Calculated properties

## Si2CN4 (Aea2), Ca on Si's site
r2SCAN with HSE06 band edges + a polaron self-interaction correction results
remark: such peaks were too low in GaN
emission peak if radiative (electron capture at charge -1): 2.78 eV

## hafnium zirconate (P21), Au_Hf, ordered alloy
r2SCAN with HSE06 band edges results
remark: such peaks were too low in GaN
emission peak if radiative (hole capture at charge -2): 1.97 eV

## InAlP2 (P-4m2), Ge_P
r2SCAN with HSE06 band edges results
remark: such peaks were too low in GaN; this method missed its lab check on levels
emission peak if radiative (electron capture at charge 0): 1.29 eV